Computed values

Calculations on Ta-site Zr (Zr(Ta)) in TiTaAl2 (Cmmm, No. 65) (1/9 substitution) with PET-MAD-S 1.6 (machine-learned potential) yield a substitution energy E_sub of -0.29 eV.

With r2SCAN+rVV10, we obtain for Se-site I (I(Se)) in In2SeS (R3m, No. 160) (1/7 substitution) (remark: doubtful: it includes the strain energy of another functional's geometry) a substitution energy E_sub of 1.16 eV.

With PET-OMat-S (machine-learned potential), we obtain for P-site Se (Se(P)) (site 2 of 4) in InGa3P4 (R3m, No. 160) (1/16 substitution) a substitution energy E_sub of -0.02 eV.

Calculations on B-site Sn (Sn(B)) (3-fold site) in alpha-BiB3O6 (C2, No. 5) (1/12 substitution) with PBE (remark: doubtful: it includes the strain energy of another functional's geometry) yield a substitution energy E_sub of 4.67 eV.

Calculations on Br-site O (O(Br)) in Al2Se2ClBr (Pmm2, No. 25) (at a (001) biaxial strain of -1.2% (ordered structure's axes), site fraction 1/4) with MACE-MPA-0+D3(BJ) (machine-learned potential) yield a substitution energy E_sub of -1.13 eV.

With PBEsol, we obtain for In-site Mo (Mo(In)) (site 2 of 2) in cubic In2O3 (1/16 substitution) a substitution energy E_sub of 0.68 eV.

With r2SCAN+rVV10, we obtain for Ga substituting for Sn in SnGeSe4 (P-3m1) (1 in 4) (remark: doubtful: it includes the strain energy of another functional's geometry) a substitution energy E_sub of 0.61 eV.

Calculations on Pd-site Au (Au(Pd)) in Pt5PdSi3 (C2, No. 5) (1/4 substitution) with r2SCAN (remark: doubtful: it includes the strain energy of another functional's geometry) yield a substitution energy E_sub of 1.35 eV.

Calculations on Zn substituting for Sn in Ag6SnSb (Pmm2) (1 in 4) with MACE-MPA-0 (machine-learned potential) yield a substitution energy E_sub of 0.13 eV.

With SevenNet-l3i5 (machine-learned potential), we obtain for Ge-site Al (Al(Ge)) in Ti2GeSi3 (C222_1, No. 20) (1/4 substitution) a substitution energy E_sub of -0.06 eV.

With PET-OMat-S (machine-learned potential), we obtain for Hf-site W (W(Hf)) in C15 HfZn2 (Fd-3m, No. 227) (1/8 substitution) a substitution energy E_sub of 1.06 eV.

Calculations on Sb substituting for Si in Ge3Si3N8 (P-6) (1 in 6) with LDA (remark: doubtful) yield a substitution energy E_sub of 6.44 eV.